DFT results

Task: estimate the TASK result for an O vacancy with added H and OH near the interface of SiO2 on Si(001) (model 2) (0.8 Å deep in Si, measured from interface 1) (remark: one site in one model; one charge is only metastable; a lower structure may be missing; its rebonding leaves an atom further out short of a bond; the same calculation in HSE06 missed its lab check).
Answer: transition level above valence band of Si (0/-1) 3.25 eV, transition level above valence band of Si (0/-2) 2.14 eV and transition level above valence band of Si (-1/-2) 1.04 eV